DFT results

Crystal, Space group, Theory, Result
NbCrPd14, P4/mmm, r2SCAN, "electrons per atom (filled shells, Nb 4d) 3.8; band centre from the Fermi level (filled shells, Nb 4d) -3.36 eV; electrons per atom (filled shells, Cr 3d) 4.8; band centre from the Fermi level (filled shells, Cr 3d) -1.79 eV; electrons per atom (filled shells, Pd 4d) 9.3; band centre from the Fermi level (filled shells, Pd 4d) -2.71 eV"
Zn15Ag2Y2, R-3m, r2SCAN, states at the Fermi level 0.34 per eV per atom
In3PtLa6, Pnnm, r2SCAN, states at the Fermi level 0.89 per eV per atom
InPdLa2O6, P2_1/c, r2SCAN, nearest neighbours (Pd–O) 2.04 Å; nearest neighbours (In–O) 2.10 Å; nearest neighbours (La–O) 2.40 Å
YPm3Tl4S8, R-3m, r²SCAN+rVV10, hole mass (in the ab plane) 0.53 m_e; hole mass (along c) 0.22 m_e
Hf3Ti2Al, Cmmm, r2SCAN, "electrons per atom (filled shells, Hf 5d) 3.1; band centre from the Fermi level (filled shells, Hf 5d) -1.54 eV; electrons per atom (filled shells, Ti 3d) 2.8; band centre from the Fermi level (filled shells, Ti 3d) -1.13 eV; electrons per atom (filled shells, Al 3p) 2.5; band centre from the Fermi level (filled shells, Al 3p) -2.39 eV"
Sr3Y(BO3)3, R-3, HSE06, calculated band gap 6.44 eV
WSc, P4/nmm, r2SCAN, formation energy 0.14 eV/atom
ScPO4, Cmcm, r2SCAN, "electrons per atom (filled shells, Sc 3d) 1.1; band centre from the valence band top (filled shells, Sc 3d) -3.46 eV; electrons per atom (filled shells, P 3p) 1.0; band centre from the valence band top (filled shells, P 3p) -5.11 eV; electrons per atom (filled shells, O 2p) 5.0; band centre from the valence band top (filled shells, O 2p) -2.82 eV"
HgFe2Cl8, C2/m, r²SCAN+U+rVV10 shifted to the HSE06 gap, refractive index at long wavelengths 1.92; electronic permittivity 3.67; refractive index at 589 nm 2.01; birefringence at long wavelengths 0.146; birefringence at 589 nm 0.189; Abbe number 12
Al5Zr, Cmmm, r2SCAN, width of hyperbolic range 0.00 eV; mean interband ε2 from 800 to 2500 nm 50
FeCuI2Br2, P1, r²SCAN+U+rVV10, energy above hull 108 meV/atom; density 4.67 g/cm³; formation energy with spin-orbit coupling -0.389 eV/atom